First-principles data

When Br2 adsorbate on a hydroxylated α-Al2O3(0001) surface with a bridging OH coverage of 15.3 per nm² (not dissociated, surface concentration 0.73E14 cm-2) is calculated with r²SCAN+rVV10 (remark: not checked against measurements), the adsorption energy (negative if bound) is -0.78 eV.
When Ti on Hf's site in monoclinic HfO2 (P21/c) is calculated with DD-RSH-CAM (remark: less sure for a partly filled d or f shell; this method missed its lab check), the transition level above valence band (0/-1) is 4.13 eV, the transition level below conduction band (0/-1) is 2.66 eV, the transition level above valence band (-1/-2) is 6.03 eV and the transition level below conduction band (-1/-2) is 0.76 eV.
When a Ru atom occupying a Ga lattice site in 3C-GaP is calculated with r²SCAN with HSE06 band edges (remark: less sure for a partly filled d or f shell; a charge may not be stable), the transition level above valence band (-1/-2) is 2.12 eV and the transition level below conduction band (-1/-2) is 0.14 eV.
We ran rev-vdW-DF2//r²SCAN+rVV10 on the reaction O-Hf(C5H5)(NMe2)2* + iPrOH → O-Hf(C5H5)(NMe2)(OiPr)* + HNMe2 (co-reactant's ligand exchange; following O-H* + HfCp(NMe2)3 → O-Hf(C5H5)(NMe2)2* + HNMe2; the grafted Hf is bonded to one O of the surface) on silanol-terminated SiO2(101) in the α-cristobalite structure, αOH = 4.9 OH/nm² (single silanols only) (surface supercell of 1.63 nm²) (remark: not checked against measurements) and found that its adsorption energy before reaction (negative if bound) is -0.90 eV and its reaction energy (from the separated reactants to the separated products, at the best site found) is -0.83 eV.
We ran r2SCAN meta-GGA on an O atom (bonded to 1 In, 1 Ga and 1 Zn; 2.89 Å from the defect) at an O vacancy (charge +2; the missing O was bonded to 1 In, 1 Ga and 1 Zn; nearest metals In at 2.2 Å, Ga at 2.4 Å, Zn at 2.7 Å, Zn at 2.8 Å and In at 3.2 Å) in amorphous InGaZnO4 (remark: such values missed their lab check; a learned potential made the glass) and found that its quadrupole coupling C_Q of ¹⁷O is 3.91 MHz and its field-gradient asymmetry η is 0.51.
We ran DFT (PBEsol) on polar orthorhombic (Pca21) Hf0.5Zr0.5O2 with Sc on 6.25% of the cation sites and compensating vacancies on 1.56% of the O sites ((111) film with εxx = εyy = -1% in the film plane, one Hf15Zr15Sc2O63 SQS supercell, homogeneous reversal, former spacer layers carrying the polarization afterwards and former polar layers acting as spacers) (remark: not checked against measurements) and found that its switching barrier is 52.1 meV per formula unit, its energy of the reversed state relative to the start, with the dopants left in place is 16.4 meV per formula unit and its spontaneous polarization (half the charge switched along c) is 52.9 μC/cm².
When an F atom (bonded to 3 Mo of the surface; one of 2 alike) of reacted MoF6 (split into F4Mo (on Mo) and 2 × F (on Mo)) on bare Mo(110) (coverage 0.89 per nm²) is calculated with r²SCAN+rVV10 (remark: other products may be lower), the shortest bond length F-Mo (to the surface) is 2.13 Å, the longest bond length F-Mo (to the surface) is 2.29 Å and the height above the adsorbate-free surface's top heavy atom is 1.5 Å.
We ran detailed balance with unit sticking on optB88-vdW//rev-vdW-DF2 on BH3 adsorbed on Rh(211) (remark: the same calculation in rev-vdW-DF2 missed its lab check on binding energies) and found that its log10 of the desorption rate constant in s⁻¹ (200 °C) is -10.2, its log10 of the desorption rate constant in s⁻¹ (300 °C) is -5.5 and its log10 of the desorption rate constant in s⁻¹ (400 °C) is -2.2.